DFT results

Q: What does HSE06 give for interstitial H near the interface of SiO2 on the polar faces of 4H-SiC (2.4 Å into the 4H-SiC from interface 2, the C face, (000-1), of 4H-SiC against SiO2, bonded to 1 C + 1 Si at charge +1, bonded to 1 C at charge -1) (remark: one site in one model; this method missed its lab check)?
A: The thermodynamic transition level ε(0/-1) relative to the valence band maximum of amorphous SiO2 is 4.46 eV and the energy from the 0/-1 transition level up to the amorphous SiO2 CBM is 3.01 eV.

Task: estimate the HSE06 result for an N vacancy near the interface of SiO2 on polar GaN surfaces (GaN (0001) Ga-face against SiO2, interface 1, 1.3 Å into GaN, site bonded to 4 Ga) (remark: one site in one model; the defect moves or rebonds away from this site; includes a wider rearrangement of the stack; this method missed its lab check).
Answer: thermodynamic transition level ε(0/-1) relative to the valence band maximum of amorphous SiO2 4.06 eV and energy from the 0/-1 transition level up to the amorphous SiO2 CBM 3.41 eV